La2GeS5 (Pbam), (100) surface, 3.9 Å film
functional: HSE12
calculated min. direct gap: 1.968 eV

Y2ScAlO6 (R-3)
functional: MACE-MPA-0 (machine-learned potential)
remark: without LO-TO splitting
top zone-centre optical mode: 679 cm-1

FeIrRhPd (P4mm), neutral Ir-on-Rh antisite, 32-atom cell
functional: r2SCAN
remark: doubtful
D(E) averaged from about 0.4 eV below to about 0.4 eV above E_F: 0.920 states/eV per atom
total magnetic moment per cell: 0.002 Bohr magnetons
largest on-site spin moment: 3.242 Bohr magnetons

(010)-oriented CaKBrI2 surface (P21/m), film thickness 9.2 Å
functional: r2SCAN
mean nearest-neighbor separation: 2.963 Å
vertical distance between the film's topmost and bottommost nuclei: 8.214 Å
shortest interatomic distance: 2.730 Å

Mo4WS4Se6, Te replacing Se (TeSe) (site 1 of 6) in a sheet, 1 out of 12
functional: PBEsol
length of lattice vector a: 3.227 Å
unit-cell edge length b: 27.88 Å
separation of the outermost nuclei along the surface normal: 3.782 Å
avg. dopant–NN distance (3 neighbors): 2.697 Å
relative change in area per atom: 0.546 %

cubic perovskite cesium strontium fluoride, K replacing Sr (KSr), 1 out of 8
functional: LDA
total magnetic moment per cell: 0.952 Bohr magnetons
largest on-site spin moment: 0.139 Bohr magnetons

Co4RhNiAl6 intermetallic (Imm2)
functional: r2SCAN
magnetization M: 0.17 μB per atom

strontium iridium indium antimonide Sr2Ir4InSb3 (C222)
functional: r2SCAN
length of lattice vector a: 6.299 Å
unit-cell edge length b: 6.305 Å
lattice parameter c: 11.03 Å